Calculated properties

## gas-phase reaction Si(NHEt)(OMe)3 → SiH(OMe)3 + HN=CHMe
transition-state theory on PBE0-D3(BJ) results
remark: not checked against measurements
log10 k<sub>uni</sub> (s⁻¹) in the high-pressure limit at 200 °C: -21.6
log10 k<sub>uni</sub> (s⁻¹) in the high-pressure limit at 300 °C: -15.5
log10 k<sub>uni</sub> (s⁻¹) in the high-pressure limit at 400 °C: -11.3

## gas-phase reaction Ti(OMe)3(OtBu) → Ti(OH)(OMe)3 + Me2C=CH2
transition-state theory on r2SCAN-D4//PBE0-D3(BJ) results
remark: not checked against measurements
log10 k<sub>uni</sub> (s⁻¹) in the high-pressure limit at 200 °C: -9.4
log10 k<sub>uni</sub> (s⁻¹) in the high-pressure limit at 300 °C: -5.4
log10 k<sub>uni</sub> (s⁻¹) in the high-pressure limit at 400 °C: -2.5

## gas-phase reaction GeH3(OiPr) → GeH3(OH) + propene
transition-state theory on r2SCAN-D4//PBE0-D3(BJ) results
remark: not checked against measurements
log10 k<sub>uni</sub> (s⁻¹) in the high-pressure limit at 200 °C: -12.3
log10 k<sub>uni</sub> (s⁻¹) in the high-pressure limit at 300 °C: -7.7
log10 k<sub>uni</sub> (s⁻¹) in the high-pressure limit at 400 °C: -4.5

## gas-phase reaction AsH2(OtBu) → AsH2(OH) + Me2C=CH2
transition-state theory on CCSD(T)//PBE0-D3(BJ) results
remark: not checked against measurements
log10 k<sub>uni</sub> (s⁻¹) in the high-pressure limit at 200 °C: -12.4
log10 k<sub>uni</sub> (s⁻¹) in the high-pressure limit at 300 °C: -7.8
log10 k<sub>uni</sub> (s⁻¹) in the high-pressure limit at 400 °C: -4.5

## gas-phase reaction V(OtBu)4 → V(OH)(OtBu)3 + Me2C=CH2
transition-state theory on ωB97M(2)//ωB97M-V results
remark: not checked against measurements
log10 k<sub>uni</sub> (s⁻¹) in the high-pressure limit at 200 °C: -10.6
log10 k<sub>uni</sub> (s⁻¹) in the high-pressure limit at 300 °C: -6.2
log10 k<sub>uni</sub> (s⁻¹) in the high-pressure limit at 400 °C: -3.1

## gas-phase reaction ZnHPh → Zn + C6H6
transition-state theory on ωB97M-V//PBE0-D3(BJ) results
remark: not checked against measurements; spin-contaminated
log10 k<sub>uni</sub> (s⁻¹) in the high-pressure limit at 200 °C: -24.2
log10 k<sub>uni</sub> (s⁻¹) in the high-pressure limit at 300 °C: -17.5
log10 k<sub>uni</sub> (s⁻¹) in the high-pressure limit at 400 °C: -12.7

## the gas-phase reaction Ti(NHtBu)(OMe)3 → Ti(NH2)(OMe)3 + Me2C=CH2
transition-state theory on PBE0-D3(BJ) results
remark: not checked against measurements
log10 k<sub>uni</sub> (s⁻¹) in the high-pressure limit at 200 °C: -17.6
log10 k<sub>uni</sub> (s⁻¹) in the high-pressure limit at 300 °C: -12.1
log10 k<sub>uni</sub> (s⁻¹) in the high-pressure limit at 400 °C: -8.3

## gas-phase reaction HfCl3(O2CH) → HfHCl3 + CO2
transition-state theory on PBE0-D3(BJ) results
remark: not checked against measurements; the saddle lies below the separated products
log10 k<sub>uni</sub> (s⁻¹) in the high-pressure limit at 200 °C: -6.0
log10 k<sub>uni</sub> (s⁻¹) in the high-pressure limit at 300 °C: -2.6
log10 k<sub>uni</sub> (s⁻¹) in the high-pressure limit at 400 °C: -0.2

## gas-phase reaction TaF4(NEt2) → TaHF4 + EtN=CHMe
transition-state theory on CCSD(T)//PBE0-D3(BJ) results
remark: not checked against measurements; the saddle lies below the separated products
log10 k<sub>uni</sub> (s⁻¹) in the high-pressure limit at 200 °C: -6.2
log10 k<sub>uni</sub> (s⁻¹) in the high-pressure limit at 300 °C: -2.7
log10 k<sub>uni</sub> (s⁻¹) in the high-pressure limit at 400 °C: -0.3

## gas-phase reaction HfCl3(NMe2) → HfHCl3 + MeN=CH2
transition-state theory on CCSD(T)//PBE0-D3(BJ) results
remark: not checked against measurements; the saddle lies below the separated products
log10 k<sub>uni</sub> (s⁻¹) in the high-pressure limit at 200 °C: -8.3
log10 k<sub>uni</sub> (s⁻¹) in the high-pressure limit at 300 °C: -4.5
log10 k<sub>uni</sub> (s⁻¹) in the high-pressure limit at 400 °C: -1.8

## the gas-phase reaction ZrEt(OMe)3 → ZrH(OMe)3 + C2H4
transition-state theory on PBE0-D3(BJ) results
remark: not checked against measurements
log10 k<sub>uni</sub> (s⁻¹) in the high-pressure limit at 200 °C: -3.0
log10 k<sub>uni</sub> (s⁻¹) in the high-pressure limit at 300 °C: -0.2
log10 k<sub>uni</sub> (s⁻¹) in the high-pressure limit at 400 °C: 1.7

## gas-phase reaction MoO(OiPr)4 → Mo(O)H(OiPr)3 + Me2CO
transition-state theory on ωB97M(2)//ωB97M-V results
remark: not checked against measurements
log10 k<sub>uni</sub> (s⁻¹) in the high-pressure limit at 200 °C: -4.6
log10 k<sub>uni</sub> (s⁻¹) in the high-pressure limit at 300 °C: -1.4
log10 k<sub>uni</sub> (s⁻¹) in the high-pressure limit at 400 °C: 0.8

## gas-phase reaction Mg(OiPr)2 → MgH(OiPr) + Me2CO
transition-state theory on PBE0-D3(BJ) results
remark: not checked against measurements; the saddle lies below the separated products
log10 k<sub>uni</sub> (s⁻¹) in the high-pressure limit at 200 °C: 0.8
log10 k<sub>uni</sub> (s⁻¹) in the high-pressure limit at 300 °C: 3.0
log10 k<sub>uni</sub> (s⁻¹) in the high-pressure limit at 400 °C: 4.7

## gas-phase reaction Sc(OtBu)3 → Sc(OH)(OtBu)2 + Me2C=CH2
transition-state theory on r2SCAN-D4//PBE0-D3(BJ) results
remark: not checked against measurements
log10 k<sub>uni</sub> (s⁻¹) in the high-pressure limit at 200 °C: -14.5
log10 k<sub>uni</sub> (s⁻¹) in the high-pressure limit at 300 °C: -9.8
log10 k<sub>uni</sub> (s⁻¹) in the high-pressure limit at 400 °C: -6.4

## gas-phase reaction SiCl3(NHMe) → SiHCl3 + HN=CH2
transition-state theory on r2SCAN-D4//PBE0-D3(BJ) results
remark: not checked against measurements
log10 k<sub>uni</sub> (s⁻¹) in the high-pressure limit at 200 °C: -23.0
log10 k<sub>uni</sub> (s⁻¹) in the high-pressure limit at 300 °C: -16.8
log10 k<sub>uni</sub> (s⁻¹) in the high-pressure limit at 400 °C: -12.4

## the gas-phase reaction InH2Me → InH + CH4
transition-state theory on ωB97M(2)//PBE0-D3(BJ) results
remark: not checked against measurements
log10 k<sub>uni</sub> (s⁻¹) in the high-pressure limit at 200 °C: -13.8
log10 k<sub>uni</sub> (s⁻¹) in the high-pressure limit at 300 °C: -9.0
log10 k<sub>uni</sub> (s⁻¹) in the high-pressure limit at 400 °C: -5.6

## gas-phase reaction Hf(iBu)(NMe2)3 → HfH(NMe2)3 + Me2C=CH2
transition-state theory on ωB97M(2)//PBE0-D3(BJ) results
remark: not checked against measurements
log10 k<sub>uni</sub> (s⁻¹) in the high-pressure limit at 200 °C: -1.3
log10 k<sub>uni</sub> (s⁻¹) in the high-pressure limit at 300 °C: 1.2
log10 k<sub>uni</sub> (s⁻¹) in the high-pressure limit at 400 °C: 3.0

## the gas-phase reaction GeH3(iBu) → GeH4 + Me2C=CH2
transition-state theory on r2SCAN-D4//PBE0-D3(BJ) results
remark: not checked against measurements
log10 k<sub>uni</sub> (s⁻¹) in the high-pressure limit at 200 °C: -25.7
log10 k<sub>uni</sub> (s⁻¹) in the high-pressure limit at 300 °C: -18.9
log10 k<sub>uni</sub> (s⁻¹) in the high-pressure limit at 400 °C: -14.1

## gas-phase reaction SiH3(OiPr) → SiH4 + Me2CO
transition-state theory on r2SCAN-D4//PBE0-D3(BJ) results
remark: not checked against measurements
log10 k<sub>uni</sub> (s⁻¹) in the high-pressure limit at 200 °C: -16.7
log10 k<sub>uni</sub> (s⁻¹) in the high-pressure limit at 300 °C: -11.6
log10 k<sub>uni</sub> (s⁻¹) in the high-pressure limit at 400 °C: -7.9

## the gas-phase reaction TiCl3(OEt) → TiHCl3 + MeCHO
transition-state theory on ωB97M-V//PBE0-D3(BJ) results
remark: not checked against measurements; the saddle lies below the separated products
log10 k<sub>uni</sub> (s⁻¹) in the high-pressure limit at 200 °C: -11.4
log10 k<sub>uni</sub> (s⁻¹) in the high-pressure limit at 300 °C: -7.0
log10 k<sub>uni</sub> (s⁻¹) in the high-pressure limit at 400 °C: -3.9

## gas-phase reaction AlH2(NiPr2) → AlH + HNiPr2
transition-state theory on CCSD(T)//PBE0-D3(BJ) results
remark: not checked against measurements
log10 k<sub>uni</sub> (s⁻¹) in the high-pressure limit at 200 °C: -16.3
log10 k<sub>uni</sub> (s⁻¹) in the high-pressure limit at 300 °C: -11.1
log10 k<sub>uni</sub> (s⁻¹) in the high-pressure limit at 400 °C: -7.5

## gas-phase reaction AlH2(OtBu) → AlH2(OH) + Me2C=CH2
transition-state theory on r2SCAN-D4//PBE0-D3(BJ) results
remark: not checked against measurements
log10 k<sub>uni</sub> (s⁻¹) in the high-pressure limit at 200 °C: -11.2
log10 k<sub>uni</sub> (s⁻¹) in the high-pressure limit at 300 °C: -6.8
log10 k<sub>uni</sub> (s⁻¹) in the high-pressure limit at 400 °C: -3.7

## gas-phase reaction HfCl3(NiPr2) → HfCl3(NHiPr) + propene
transition-state theory on ωB97M-V//PBE0-D3(BJ) results
remark: not checked against measurements
log10 k<sub>uni</sub> (s⁻¹) in the high-pressure limit at 200 °C: -17.4
log10 k<sub>uni</sub> (s⁻¹) in the high-pressure limit at 300 °C: -11.9
log10 k<sub>uni</sub> (s⁻¹) in the high-pressure limit at 400 °C: -8.0

## the gas-phase reaction AlCl2(NEtMe) → AlCl2(NHMe) + C2H4
transition-state theory on CCSD(T)//PBE0-D3(BJ) results
remark: not checked against measurements
log10 k<sub>uni</sub> (s⁻¹) in the high-pressure limit at 200 °C: -21.8
log10 k<sub>uni</sub> (s⁻¹) in the high-pressure limit at 300 °C: -15.7
log10 k<sub>uni</sub> (s⁻¹) in the high-pressure limit at 400 °C: -11.4